With DFT (r2SCAN), we obtain for orthorhombic Zr<sub>2</sub>Mn<sub>5</sub>Sn<sub>3</sub> (space group No. 31) a magnetic moment of 0.00 μB per atom.
With DFT (r2SCAN), we obtain for Mg2NbN3 (space group Ama2) a magnetic moment of 0.00 μB per atom.